compound, symmetry, functional, remark, "E_mix (ref. Sr₂HfTiO₆ and Pb₂HfTiO₆, both P4/mmm) [meV per atom]"
SrPbHfTiO₆, "Pmmm, #47", DFT (PBEsol), doubtful: the cell and its end members may not have kept one structure, -0.799